Computed values

Compound; Case; Theory; Remark; Result
W at the coincidence interface of Ir(111) with N-terminated TiN(111); one solute atom per 1.02 nm², matched at 16:13 surface cells, rotated by 13.9°, TiN strained by 0.8% and 0.8%; RPBE; "not checked against measurements; an idealized interface, with no sites tried inside the TiN"; segregation energy from a substitutional site in bulk Ir (negative if bound) (most stable site) -0.35 eV
Mo at the Ir(111)/β-Si3N4(0001) coincidence interface; substituting on the most open Ir site, one solute atom per 1.60 nm², matched at 25:3 surface cells, rotated by 30°, Si3N4 strained by 3.2% and 3.2%; r²SCAN; "not checked against measurements; an idealized interface, with no sites tried inside the Si3N4"; segregation energy from a substitutional site in bulk Ir (negative if bound) 0.34 eV
Ag at the Σ3 (112)[1-10] symmetric tilt grain boundary in fcc Ir; one solute atom per 0.72 nm²; RPBE; the same calculation in r2SCAN missed its lab check; segregation energy from a substitutional site in bulk Ir (negative if bound) (most stable site) -0.44 eV
Ir(111)/bcc Ta(110) CSL heterointerface containing Mg; one solute atom per 0.77 nm², matched at 6:5 surface cells, rotated by 19.5°, Ta strained by 0.8% and -1.3%; PBEsol; "not checked against measurements; an idealized interface, with no sites tried inside the Ta"; segregation energy from a substitutional site in bulk Ir (negative if bound) (most stable site) -0.12 eV